Task: estimate the r2SCAN meta-GGA result for Zn4MnS5 (P3m1).
Answer: average Bader volume of Zn 13.2 Å3, average Bader volume of Mn 13.7 Å3 and average Bader volume of S 26.6 Å3

Q: What does r2SCAN meta-GGA give for Mn2Fe2NiIrGa2 (P-4m2)?
A: The Mn-projected spin moment magnitude from a calculation with spin-orbit coupling is 3.33 μ_B and the Ni-projected spin moment magnitude from a calculation with spin-orbit coupling is 0.55 μ_B.

Task: estimate the r2SCAN+U result for KV(SO4)2 (C2/m).
Answer: electron band mass 13.00 m_0

Task: estimate the r2SCAN+rVV10 result for InTeS (Cmcm).
Answer: imaginary part of the dielectric constant due to interband transitions at 0.5 eV 1.5, imaginary part of the dielectric constant due to interband transitions at 0.75 eV 1.3, imaginary part of the dielectric constant due to interband transitions at 1 eV 1.8, imaginary part of the dielectric constant due to interband transitions at 1.25 eV 2.2, imaginary part of the dielectric constant due to interband transitions at 1.5 eV 2.7 and imaginary part of the dielectric constant due to interband transitions at 2 eV 5.3

Q: What does HSE06 hybrid DFT give for Al2TeO6 (Pnnm)?
A: The calculated direct gap E_g^dir is 5.02 eV, the calculated E_g^SOC is 5.02 eV and the calculated spin-orbit-corrected direct band-gap energy is 5.02 eV.

Task: estimate the r2SCAN+rVV10 result for Cs2CuBr7 (I4/mmm).
Answer: electron band mass 0.30 m_0

Task: estimate the HSE06 hybrid DFT result for SrFe2Cl8 (C2/c).
Answer: calculated direct gap E_g^dir 3.60 eV

Q: What does r2SCAN meta-GGA give for La3CuAl (C2/m)?
A: The number of electrons in occupied 5d states per La atom is 2.3, the mean energy of the filled lanthanum 5d states measured from the Fermi level is -1.34 eV, the number of electrons in occupied 4f states per La atom is 0.1, the mean energy of the filled lanthanum 4f states measured from the Fermi level is -1.08 eV, the number of electrons in occupied 3d states per Cu atom is 9.7 and the mean energy of the filled copper 3d states measured from the Fermi level is -3.22 eV.

Q: What does r2SCAN+U shifted to the HSE06 gap give for Mn3In2Sb3O14 (C2/m)?
A: The refractive index (589 nm, 14° from c) is 2.01, the n(589 nm) at 20° from the a axis is 2.07 and the real part of the refractive index for E ∥ b at 589 nm is 2.08.

Q: What does r2SCAN meta-GGA give for Ti5NiGa4 (P4/mmm)?
A: The modulus of rigidity (G) is 72.8 GPa, the Young's modulus of elasticity is 184 GPa, the Poisson ratio is 0.27, the volumetric mass density is 6.38 g cm⁻³, the bulk modulus −V(∂P/∂V) is 131 GPa and the universal anisotropy index A^U is 0.62.

Task: estimate the r2SCAN+U+rVV10 result for Tl2Fe2Br7 (Cm).
Answer: E_VBM − E_VBM(opposite spin) 0.03 eV and energy of the other spin channel's band edge above the conduction band minimum 1.36 eV

Q: What does r2SCAN+rVV10 give for MgSbO2Br (P21/m)?
A: The E(VB) − E(VB−1) is 1.09 eV.

Q: What does r2SCAN meta-GGA give for CaPdGa2 (Cmcm)?
A: The E_form is -0.70 eV per atom.

Q: What does r2SCAN meta-GGA give for Ca4IrAg (C2/c)?
A: The calculated E_g^SOC is 0.00 eV.

Q: What does r2SCAN+rVV10 give for ordered Cs1.5Li0.5USe3 (C2/m)?
A: The magnetization is 0.12 T and the spin polarization ratio at the Fermi level is 100 %.

Q: What does r2SCAN+rVV10 give for Sr3GdSb3 (Cc)?
A: The density-of-states mass of conduction electrons is 2.1 m_0, the effective conduction band density of states (300 K) is 7.9e+19 per cm³, the E(next same-spin CB) − E(lowest CB) is 0.07 eV, the m_h is 0.36 m_0, the density-of-states mass m_d* for holes is 0.47 m_0 and the N_V (300 K) is 8.1e+18 per cm³.